DFT results

compound; space group; system; method; result
MgNbRuIr; F-43m; Mössbauer hyperfine parameters of 99Ru; r²SCAN; "Ru isomer shift δ (vs. Ru metal) -0.26 mm/s; Ru Mössbauer quadrupole coupling constant e²qQ 0.00 mm/s"
Sc4CoPt2Zn; R-3m; -; r²SCAN; theoretical E_gap with SO coupling 0.00 eV
CsBi2S4; P-1; -; r2SCAN+rVV10; formation energy per atom -0.7 eV/atom
Na2HfTe3; C2/m; -; HSE06; "theoretical smallest direct band-gap energy Eg,dir 1.76 eV; theoretical E_gap with SO coupling 1.24 eV; theoretical direct gap Eg,dir with spin-orbit coupling included 1.67 eV"